First-principles data

According to r2SCAN+rVV10, a film of K2S3(110) on cubic GeTe(111) has a W_sep of 0.373 J/m², a smallest cross-interface atomic separation of 2.47 Å and an interfacial dipole of -1.03 eV. According to r2SCAN+rVV10, Cmcm AgCuS(110) on Pbam Bi2Al4O9(001), fit 2 has a W_sep of 0.532 J/m², a smallest cross-interface atomic separation of 1.86 Å and an interfacial dipole of 1.21 eV. According to r2SCAN+rVV10, a film of BiFeO3(11-20) on PrAlO3(10-14) has a W_sep of 2.99 J/m², a smallest cross-interface atomic separation of 1.88 Å and an interfacial dipole of 0.0739 eV. At the r2SCAN+rVV10 level, a film of La2Hf2O7(110) on cubic BN(110) shows a W_sep of 1.08 J/m², a smallest cross-interface atomic separation of 1.46 Å and an interfacial dipole of -2.04 eV.